Sn2InLiBr6 [R3] by r2SCAN+rVV10 -> formation energy -0.9 eV per atom
Bi2FeF8 [C2/m] by r2SCAN+U+rVV10 -> calculated bandgap 2.9 eV